formula  space group  case  method  remark  result
gas-phase ion-pair formation e⁻ + CMe4 → CH2tBu⁺ (rearranged) + H⁻ + e⁻  -  parent molecule: neopentane  r2SCAN-D4//ωB97X-D3(BJ)  not checked against measurements  0 K thermochemical threshold energy 9.92 eV
bixbyite In2O3  Ia-3  Cr on In's site, on the In site with 6 O neighbours at a mean 2.19 Å, net spin 1 μB at charge +2 and 2 μB at charge +1  r2SCAN meta-GGA  such energies were too low in their lab check  vertical photoluminescence energy for electron capture at charge +2 0.29 eV
cubic Cu (copper)  Fm-3m, no. 225  F_i defect  LAK + defect scattering theory  another form has nearly the same energy  residual resistivity per atomic percent in the dilute limit 4.34 μΩ cm per at.%
5-layer stack of WS2 in AbA BaB CbC BcB CbC stacking  -  atomic planes listed from the bottom, A/B/C for anions and a/b/c for cations  optB86b-vdW  not checked against measurements  ΔV (electrostatic potential averaged over atomic sites, layer 2 − layer 1, counted from the bottom) 7.9 mV; ΔV (electrostatic potential averaged over atomic sites, layer 3 − layer 2, counted from the bottom) 57.0 mV; ΔV (electrostatic potential averaged over atomic sites, layer 4 − layer 3, counted from the bottom) -0.3 mV; ΔV (electrostatic potential averaged over atomic sites, layer 5 − layer 4, counted from the bottom) -7.2 mV
diamond cubic Si  Fd-3m  vacancy of Si, net spin 1 μB at charge +1 and 0 μB at charge 0  HISS  the spin is unsure; may be wrong, to judge by measurements; this method missed its lab check  E(0/+1) - E_VBM 0.52 eV; E_CBM - E(0/+1) 0.90 eV
gaseous CoCl  -  name: cobalt monochloride  ωB97M-V//ωB97X-D3(BJ)  -  energy of the relaxed anion relative to the anion at the neutral geometry -0.08 eV
amorphous InGaZnO4 of low density (5.53 g/cm³)  -  O atom (bonded to 1 In and 3 Zn; 3.17 Å from the defect) at an O vacancy holding one H (charge +1; as H on metal; the missing O was bonded to 1 Ga and 2 Zn; nearest metals Ga at 1.7 Å, Zn at 1.8 Å, Zn at 2.4 Å, Zn at 3.3 Å and Zn at 3.4 Å)  LAK on r2SCAN geometries  such values missed their lab check; a learned potential made the glass  electric quadrupole coupling constant C_Q of the O-17 nucleus 2.72 MHz
zinc-blende AlP  F-43m  C on P's site, charge -1, no free-carrier scattering, 1e20 defects/cm³  r2SCAN + T-matrix and Boltzmann transport  this method missed its lab check on dopants that give free carriers; the defect's scattering is probably a little low  defect contribution to the mean phonon scattering rate at 1 THz 0.035 ns⁻¹; defect contribution to the mean phonon scattering rate at 1.5 THz 0.21 ns⁻¹; defect contribution to the mean phonon scattering rate at 2 THz 0.86 ns⁻¹; defect contribution to the mean phonon scattering rate at 3 THz 6.9 ns⁻¹; defect contribution to the mean phonon scattering rate at 4 THz 35 ns⁻¹; defect contribution to the mean phonon scattering rate at 6 THz 130 ns⁻¹
gaseous WF3Cl2  -  name: dichlorotrifluorotungsten  ωB97M-V//ωB97X-D3(BJ)  -  W 5d character of the added electron's orbital in the geometry-optimised anion 67 %; Cl 3p character of the added electron's orbital in the geometry-optimised anion 18 %; F 2p character of the added electron's orbital in the geometry-optimised anion 10 %; proportion of the additional electron's orbital in the relaxed negative ion not described by the free atoms' occupied shells 4 %; RMS radius of the excess-electron orbital in the relaxed anion 1.6 angstrom
OH-terminated amorphous SiO2 (4.1 OH nm⁻²)  -  bis(acetylacetonato)dicarbonylruthenium adsorbed on a full inhibitor layer of acetic acid (bound by AcOH + OH* → C2H3O2* + H2O; 3.4 per nm²), less one molecule per cell,, 1.45 nm² supercell  ωB97M-V//r2SCAN+rVV10  not checked against measurements; one patch of a glass that a learned potential made; the slab has a lower form  molecular E_ads, negative for exothermic adsorption -1.07 eV
orthorhombic ZrSi (zirconium monosilicide)  Cmcm, no. 63  V_Zr defect  PBEsol + transition-state theory with r2SCAN vibrations  the same calculation in r2SCAN missed its lab check on diffusion in compounds; a lower path may exist  log10 of the defect diffusion coefficient along the c axis in cm²/s at 300 °C -30.7
fcc Cu(110) capped with a thin melt-quenched Al2O3 layer  -  layer atom density 51 per nm², sample mean (N = 2), simulation cell area 108 Å²  r2SCAN + Boltzmann transport  this method missed its lab check; a learned potential made the layer  degree of diffuse electron scattering, 1 - p (0 when purely specular) 0.447; surface-scattering contribution to the resistivity–thickness product per surface, thick-film limit, averaged over current directions 5.88 μΩ cm nm; thickness-normalised excess resistivity Δρ·d for one surface of a thick film, current in the [1-10] direction 6.05 μΩ cm nm; thickness-normalised excess resistivity Δρ·d for one surface of a thick film, current in the [001] direction 5.72 μΩ cm nm
PhSH adsorbed on bare Co(0001)  -  coverage 1.19 per nm², reacted: split into C6H5S (on Co) and H (on Co), 1 S-H bond opened  rev-vdW-DF2  the same calculation in r2SCAN+rVV10 missed its lab check; other products may be lower  adsorption energy of the reacted state relative to the gas-phase molecule (negative if exothermic) -3.46 eV
gas-phase dissociation SiMeCl2⁻ → SiCl2⁻ + CH3  -  -  ωB97M-V//ωB97X-D3(BJ)  not checked against measurements  0 K dissociation energy 3.12 eV
bare (10-10) facet of hexagonal wurtzite ZnO  -  Hf atom (in C9H24HfN3; bonded to 3 N, and to 2 O of the surface) of the adsorbed product of the step Hf(NEtMe)4 → Hf(NEtMe)3* + NEtMe*, adsorption density 0.75 nm⁻²  HSE06 ΔSCF on r2SCAN+rVV10 geometries  not checked against measurements; the product may have lower forms; less sure for a transition metal in a compound  Hf 4f7/2 BE shift (ref. Hf bound to 4 N in gaseous TEMAH) 1.07 eV
dissociation of adsorbed Si2H6 to adsorbed SiH3SiH2 and H on Rh(111) with 1.9 preadsorbed acetylacetonate ligands per nm²  -  1.57 nm² cell, acac: acetylacetonate  RPBE//rev-vdW-DF2  not checked against measurements; an adsorbed state may be short-lived; only a state on top of the layer, and a chemisorbed one may have been missed; it may split as it lands; a bond is so stretched that an adsorbate may be little more than its pieces  reaction energy E_rxn, non-interacting separate adsorbates -3.15 eV
single Ta adatom on the bare Ti termination of TiN(111)  -  before reaction with the surface  DFT (PBEsol)  the same calculation in r2SCAN+rVV10 missed its lab check; includes a change of the slab's own moment; the slab's magnetism may be an artefact  E_b = E_slab + E_atom − E_slab+atom 6.62 eV
otherwise clean Ge(001)-2×1, strained by −1.5% in its plane  -  reaction SiH2* → SiH* + H* (decomposition of an adsorbed fragment; the group's H moves to a surface Ge atom that is bonded to its site) bridging neighbouring atoms of two dimers in one row (Ge and Ge), 2.48 nm² cell  r2SCAN+rVV10  not checked against measurements  energy change of the reaction 0.43 eV; reaction energy to the product, at the best site found -0.23 eV
uncovered (110) face of tungsten  -  Cl atom (bonded to 3 W of the surface; one of 2 alike) of reacted TiCl4 (split into Cl2Ti (on W) and 2 × Cl (on W)), adsorption density 0.88 nm⁻²  PBEsol ΔSCF on r2SCAN+rVV10 geometries  not checked against measurements; other products may be lower  ΔE_B(Cl 2p3/2) relative to Ti-bonded Cl in TiCl4 gas with the surface's pre-adsorption work function added -1.45 eV
monoclinic zirconia  P21/c, no. 14  F_i-F_O associate, charge 0, on the O site with 3 Zr at 2.05 to 2.16 Å, atom: F with 3 Zr at 2.20 to 2.35 Å, 1 F at 2.24 Å and 5 O at 2.39 to 2.63 Å, part of the defect  HSE06 ΔSCF on r2SCAN geometries  such values missed their lab check, which had only other elements  ΔE_B(F 1s) relative to F_O (q = +1) -1.06 eV
gas-phase dissociative electron attachment e⁻ + TiMe4 → TiMe3 + CH3⁻  -  -  CCSD(T)//ωB97X-D3(BJ)  not checked against measurements  0 K thermochemical threshold energy 2.73 eV
Al/Rh-terminated RhAl(110) with one Rh atom 2.3 Å below the surface replaced by Ag  -  -  RPBE on rescaled rev-vdW-DF2 geometries  the same calculation in rev-vdW-DF2 missed its lab check on pure metals  energy to replace one rhodium atom with silver using the elemental solids as reservoirs 2.06 eV; segregation energy E_seg with respect to the same type of site at a depth of 4.3 Å (negative if this site is favoured) -0.47 eV
the gas-phase dissociative electron attachment e⁻ + Ti(NH2)2(NMe2)2 → Ti(NH2)(NMe2)2 + NH2⁻  -  -  PBE0-D3(BJ)//ωB97X-D3(BJ)  not checked against measurements  0 K thermochemical threshold energy 3.10 eV
gaseous GaMe(NH2)2  -  name: diamido(methyl)gallium  ωB97M-V//ωB97X-D3(BJ)  not checked against measurements; the ion is at best metastable  adiabatic EA -0.38 eV; first VDE of the corresponding monoanion 0.30 eV